DFT results

When GeSi5 (space group I-4m2) is calculated with DFT (PBE), the computed width of the largest electronic gap close to EF is 0.549 eV and the computed energy gap between occupied and unoccupied states is 0.549 eV.

We ran DFT (LDA) on P substituting for Ge (site 8 of 9) in Ge9Si (space group R3m) (11.1% P) and found that its a is 3.992 Å, its unit cell dimension c is 47.09 Å, its average distance from the impurity site to the 4 nearest atoms is 2.360 Å and its volumetric strain based on volume per atom is -1.012 %.

We ran PET-MAD-S 1.6 (machine-learned potential) on the (001) surface of Pd2GeSi (space group P21) (10.7 Å film) (remark: doubtful: the cells may differ in a second way, such as a distortion that only some of them made, so their differences needn't come from the stated change) and found that its surface energy γ is 0.61 J/m².

When Ca₂GeSn₃O₆ (space group Cm) is calculated with DFT (PBEsol) (remark: doubtful), the me* is 0.76 mₑ.

When WMoSe₄ (tungsten molybdenum selenide) (space group C2/m) is calculated with PBE+D3(BJ), the a is 26.13 Å, the lattice constant b is 3.280 Å, the unit cell dimension c is 5.682 Å, the calculated density is 8.322 g/cm³, the mean NN distance is 2.531 Å and the β (conventional cell) is 102.6 deg.

When HfTiS₂Se₂ (space group P3̄m1) is calculated with PBE+D3(BJ), the a is 3.540 Å and the unit cell dimension c is 11.59 Å.

We ran DFT (PBEsol) on GeSi₂C₂Sn(100) (space group I4̄m2) (film thickness 3.5 Å) and found that its EA is 3.62 eV.

We ran DFT (PBE) on Zr substituting for Ca in LiCaCu4 (space group Cmmm) (under +0.5% of biaxial strain in the (100) plane ({11-20} on the underlying hexagonal axes), 25% Zr) and found that its DOS within ~0.4 eV of EF is 0.495 states/eV per atom.

When AgAlTe₂ (silver aluminum telluride) (space group I4̄2d) is calculated with DFT (LDA) (remark: doubtful: it includes the strain energy of another functional's geometry), the E_f is -0.28 eV atom⁻¹.

We ran DFT (PBEsol) on Sn₂GeSi(112̄0) (space group R3m) (d_slab = 6.4 Å, hydrogen termination) and found that its surface energy referenced to the bulk and molecular H₂ is 0.179 J/m².

We ran MACE-MPA-0 (machine-learned potential) on a neutral cadmium-on-tin antisite in Sr2PbO4-type Cd₂SnO₄ (pure-element reservoirs, 28-atom supercell) and found that its E_form is 4.61 eV.

When B₂NP (space group R3m) is calculated with DFT (PBEsol), the E_f is -0.35 eV atom⁻¹.

We ran DFT (PBEsol) on a neutral Mo vacancy in MoP (space group P3m1) (under +1.2% of biaxial strain in the (0001) plane, 36-atom cell) and found that its DOS within ~0.4 eV of EF is 0.418 states/eV per atom.

When the (100) surface of Co3Al8 (space group C2/m) (8.1 Å film) is calculated with DFT (LDA), the computed energy band gap is 0.00 eV.

When a (101) film of ZrO2 (about 15 Å thick, with Se for the outermost O) is calculated with DFT (PBEsol), the EA is 4.69 eV.

When ScInGaAlN₄ (space group Pm) is calculated with DFT (PBE), the average electronic part of the relative permittivity is 6.255.

When Li₃PSe₄(100) (space group I4̄2m) (film thickness 14.9 Å) is calculated with DFT (PBE), the EA is 4.01 eV.

We ran rVV10 on Ge₄STeSe₂ (space group Pm) (remark: doubtful: the cell and its end members may not have kept one structure) and found that its enthalpy of mixing ΔH_mix from the Pm end members Ge₄SSe₃ and Ge₄STe₃ is 16.55 meV per atom.

We ran DFT (LDA) on Pd(110) (film thickness 8.2 Å) and found that its surface energy γ is 2.33 J/m². When Pd (fcc, Fm-3m) is measured, the mean surface energy is 2.1 J/m².

When a (112̄0) slab of TaNb₂P₃ (tantalum niobium phosphide) (space group P6̄m2) (film thickness 10.0 Å) is calculated with DFT (PBE), the work function φ is 4.05 eV.

We ran DFT (PBE) on wurtzite CuH(101̄0) (film thickness 9.8 Å) and found that its IP is 4.38 eV.

When the (110) surface of TiFe (space group Pm-3m) (6.2 Å film) is calculated with DFT (PBEsol) (remark: doubtful), the mean NN distance is 2.472 Å, the slab thickness between the outermost nuclei is 4.143 Å and the shortest interatomic contact is 2.415 Å.

We ran DFT (LDA) on NbTaTi₂O₈ (niobium tantalum titanium oxide) (space group C2/m) and found that its highest spin magnetic moment among all atomic sites is 0.000 μ_B.

When La₂Co₂O₃Se₂(100) (space group I4/mmm) (film thickness 4.0 Å) is calculated with DFT (r2SCAN) (remark: not the ground state), the DOS within ~0.2 eV of EF is 0.396 states/eV per atom, the spin polarisation near the Fermi level is 9.14 % and the highest spin magnetic moment among all atomic sites is 2.175 μ_B.

When a (112̄0) slab of Ga₄AlAs₅ (gallium aluminum arsenide) (space group Cm) (film thickness 8.1 Å) is calculated with DFT (r2SCAN), the mean NN distance is 2.433 Å, the slab thickness between the outermost nuclei is 6.526 Å and the shortest interatomic contact is 2.420 Å.

When a (010) slab of TaNbAl₆ intermetallic (space group C2/m) (film thickness 9.6 Å) is calculated with optB88-vdW (remark: doubtful: it includes the strain energy of another functional's geometry), the surface energy γ is 2.03 J/m².

When a nitrogen substitutional on carbon (next to 1 Si) in Pt₂Si₃C₃Sn₂ (space group P3m1) (1 of 12 replaced) is calculated with DFT (PBEsol), the substitution energy is -2.74 eV.

When Ta₃Nb₃Ru₂C₄ (tantalum niobium ruthenium carbide) (space group P3̄m1) is calculated with PBE+SOC, the DOS within ~0.4 eV of EF is 0.559 states/eV per atom.

We ran HSEsol on a freestanding sheet of BiTeCl (space group P6₃mc) (3-layer stack) (remark: doubtful) and found that its IP is 7.45 eV.

When the (110) surface of fluorite-type CoSi2 (space group Fm-3m) (7.6 Å film) is calculated with DFT (PBE), the surface energy γ is 1.70 J/m².

We ran RPBE on alpha-cristobalite SiO₂(001) (space group P4₁2₁2) (film thickness 5.3 Å) and found that its EA is 4.62 eV. In the lab, SiO2 (phase not stated) shows an electron affinity of 0.9 eV.

We ran WC on TaNb₅As₆ (tantalum niobium arsenide) (space group P6̄m2) and found that its DOS within ~0.4 eV of EF is 0.308 states/eV per atom.